DFT results

| crystal | symmetry | theory | formation energy per atom [eV atom⁻¹] |
|---|---|---|---|
| Ca7As3 | No. 186 | DFT-r2SCAN | -1.02 |
| 4H-BaMnO3 | - | DFT-PBE | -2.28 |
| FeTiBr2F5 | Cmmm | r2SCAN+U | -2.53 |
| LaFe2P4 | No. 139 | DFT-r2SCAN | -0.68 |